First-principles data

According to PET-OMat-S (machine-learned potential), H12CrAs4Cl2I (space group C2/m, no. 12) (remark: doubtful: it relaxed to a cell whose proportions differ from the given one's by over 8%) has a bulk modulus of 6 GPa.

According to PET-OMat-S+D3(BJ) (machine-learned potential), CaH2 (space group Fm-3m) (at 3 GPa) has a lowest optical phonon at the zone centre (negative if imaginary) of 771.0 cm⁻¹.

At the PET-MAD-S 1.6 (machine-learned potential) level, WNb3TaC5 (space group R3m, no. 160) (remark: without LO-TO splitting) shows a highest zone-center phonon frequency of 615 cm⁻¹.

According to PET-OMAD-S (machine-learned potential), GaScMgO4 (space group R3m, no. 160) ((0001)-plane biaxial strain: -0.8%) has a volume of 11 Å³ per atom.

At the LDA level, V2SeS (space group C2/m, no. 12) shows a formation energy of -0.9 eV per atom.

According to r²SCAN, matlockite-type SrFCl (space group P4/nmm) (remark: without LO-TO splitting) has a highest zone-center phonon frequency of 315 cm⁻¹.

According to HSE06@PBE, Si2N2O (space group Cmc21) (+3% biaxial strain in the (100) plane) has a calculated smallest direct gap of 6.158 eV.

According to PBEsol, HfSi2N4 (space group P2_1/m, no. 11) (remark: doubtful) has a hole mass (harmonic mean over directions) of 1.530 m_e.

At the PBEsol level, a sheet of AlCuTe2 (+6% in-plane uniaxial strain perpendicular to the shortest lattice vector) shows a mean distance to the nearest neighbour of 2.646 Å, a height between the outermost atoms of 3.334 Å, a shortest distance from Al to its first shell of neighbours of 2.647 Å, a longest distance from Al to its first shell of neighbours of 2.950 Å and a transverse strain in the plane of 0.146 %.

According to SevenNet-0 (machine-learned potential), Ti2CaBaO6 (space group Fm-3m, no. 225) ((111)-plane biaxial strain: -1.5%) has an energy relative to the unstrained cell of 6.001 meV/atom and a mean in-plane stress, positive in tension of -5.229 GPa.

At the rev-vdW-DF2 level, Mo2WS4Se2 (space group P3m1, no. 156) shows a lattice constant a of 3.215 Å, a lattice constant c of 18.80 Å, a density of 6.531 g/cm³, a mean distance to the nearest neighbour of 2.443 Å, a shortest distance from W to its first shell of neighbours of 2.418 Å and a longest distance from W to its first shell of neighbours of 2.537 Å.

According to PBE, TaPb2AlO6 (space group Pmm2, no. 25) has a calculated smallest direct gap of 1.577 eV.

At the rigid-ion Morse (force field) level, Zn5MgO6 (space group C222, no. 21) (under uniaxial strain of +3% in the [001] direction, other dimensions fixed) shows an energy relative to the unstrained cell of 5.425 meV/atom and a uniaxial stress, positive in tension of 4.830 GPa.

According to WC, orthorhombic In2Ba2O5 (ε_[100] = +2%, uniaxial) (remark: doubtful) has a hole mass (harmonic mean over directions) of 0.719 m_e.

At the PET-MAD-S 1.6+D3(BJ) (machine-learned potential) level, SnPbBa2Cl8 (space group P4mm, no. 99) shows a formation energy of -2.1 eV per atom.

At the HSE06@PBE level, K2Mg2SbBi (space group P4mm, no. 99) shows a calculated band gap of 1.4 eV.

At the PBEsol level, AlGa3N4 (space group Pm, no. 6) (at 15 GPa) shows a lattice constant a of 5.026 Å, a lattice constant b of 3.094 Å, a lattice constant c of 5.354 Å, a density of 5.827 g/cm³, a mean distance to the nearest neighbour of 1.876 Å and a shortest distance from Al to its first shell of neighbours of 1.853 Å.

According to LDA, Se (space group P3_121, no. 152) has a lowest optical phonon at the zone centre (negative if imaginary) of 136.2 cm⁻¹.

According to CHGNet 0.3.0 (machine-learned potential), VNb2TaO10 (space group Amm2, no. 38) has a volume of 17 Å³ per atom.

According to LDA, AlCoRhTi (space group P4mm, no. 99) has a density of states within about 0.2 eV of the Fermi level of 0.637 states/eV per atom and a mean Fermi velocity of 2.667 10⁵ m/s.

At the PBEsol level, AlGaInN3 (space group P3m1, no. 156) (remark: without LO-TO splitting) shows a highest zone-center phonon frequency of 796 cm⁻¹.

According to PET-OMAD-S (machine-learned potential), W3Mo2Si10 (space group C2/m) (-0.5% uniaxial strain along [001]) has a volume of 13 Å³ per atom.

According to HSE06@PBE, ZrIn2SnO6 (space group R32, no. 155) has a calculated smallest direct gap of 2.730 eV.

According to PET-MAD-S 1.6 (machine-learned potential), Ge7C (space group Amm2, no. 38) (remark: without LO-TO splitting) has a highest zone-center phonon frequency of 547 cm⁻¹.

At the HSEsol level, Sr2NbRuO6 (space group P4/mbm) shows a calculated band gap of 0.0 eV.

According to PBEsol, CrRe2 (space group P-3m1, no. 164) ((10-10)-plane biaxial strain: +1.2%) has a calculated band gap of 0.0 eV.

At the PBE level, a sheet of Sc2Sb2S3Te2Se (remark: doubtful) shows an electron affinity of 3.7 eV.

According to PBE, La2FeAlO6 (space group C2/m) has a formation energy of -2.8 eV per atom.

According to PBE, SiC (space group R-3m, no. 166) has a lattice constant a of 3.097 Å, a lattice constant c of 16.03 Å, a density of 3.001 g/cm³ and a mean distance to the nearest neighbour of 1.761 Å. In the lab, SiC (6H, P63mc) shows a density of 3.21 g/cm³.

At the PBEsol level, Ti4W3IrSi8 (space group Pm) (at 12 GPa) shows a volume of 13 Å³ per atom.

At the PET-OMat-S (machine-learned potential) level, Al3GaIn2N6 (space group Cm, no. 8) ((001)-plane biaxial strain: -2.25%) shows a volume of 12 Å³ per atom.

According to TPSS, LaLuAl2O6 (space group Fm-3m) (remark: doubtful: it includes the strain energy of another functional's geometry) has a formation energy of -3.3 eV per atom.